r²SCAN+rVV10 with HSE06 band edges predicts that cubic pyrochlore calcium pyroniobate (110) with a cubic gallium antimonide (110) overlayer has a valence offset (film less substrate) of 2.84 eV and a conduction offset (film less substrate) of 0.53 eV.
r²SCAN+rVV10 with HSE06 band edges gives orthorhombic AlInN₂ (100) [wurtzite (11-20)] with an orthorhombic antimony selenide (100) overlayer a valence offset (film less substrate) of 1.48 eV and a conduction offset (film less substrate) of 0.31 eV.
r²SCAN+rVV10 with HSE06 band edges predicts that orthorhombic Sr₃Sn₂O₇ (100) with a cubic zinc selenide (100) overlayer has a valence offset (film less substrate) of 1.84 eV and a conduction offset (film less substrate) of 0.05 eV.
r²SCAN+rVV10 with HSE06 band edges predicts that orthorhombic antimony selenide (101) with a cubic manganese sulfide (100) overlayer has a valence offset (film less substrate) of 0.82 eV and a conduction offset (film less substrate) of 2.30 eV.
r²SCAN+rVV10 with HSE06 band edges predicts that cubic zinc selenide (110) with a trigonal cadmium metaarsenate (10-11) overlayer has a valence offset (film less substrate) of -2.59 eV and a conduction offset (film less substrate) of -0.71 eV.
r²SCAN+rVV10 with HSE06 band edges gives hexagonal lanthanum fluoride selenide (0001) with a tetragonal RbAgO (110) overlayer a valence offset (film less substrate) of -0.39 eV and a conduction offset (film less substrate) of 0.04 eV.
r²SCAN+rVV10 with HSE06 band edges predicts that I-42d CuPN2(110) on P-3m1 ZrSe2(0001) has a valence offset (film less substrate) of -0.44 eV and a conduction offset (film less substrate) of 2.00 eV.
r²SCAN+rVV10 with HSE06 band edges predicts that P21/m Zn3Mo2O9(101) on R-3c GaBO3(10-14) has a valence offset (film less substrate) of 1.16 eV and a conduction offset (film less substrate) of -0.74 eV.
r²SCAN+rVV10 with HSE06 band edges gives Pna21 LiB3O5(100) on P-1 HfZrO4(001) [baddeleyite (001)] a valence offset (film less substrate) of -0.32 eV and a conduction offset (film less substrate) of 2.73 eV.
r²SCAN+rVV10 with HSE06 band edges predicts that tetragonal AlInAs₂ (100) [zincblende (110)] with a hexagonal CaIn₂P₂ (10-10) overlayer has a valence offset (film less substrate) of 0.93 eV and a conduction offset (film less substrate) of 0.68 eV.
r²SCAN+rVV10 with HSE06 band edges gives B1 sodium hydride (100) with an orthorhombic ruthenium diantimonide (101) overlayer a valence offset (film less substrate) of 2.77 eV and a conduction offset (film less substrate) of -1.61 eV.
r²SCAN+rVV10 gives cubic aluminum arsenide (110) with a cubic SiGe (110) overlayer (remark: not checked against measurements) a valence offset (film less substrate) of 0.89 eV and a conduction offset (film less substrate) of -0.10 eV.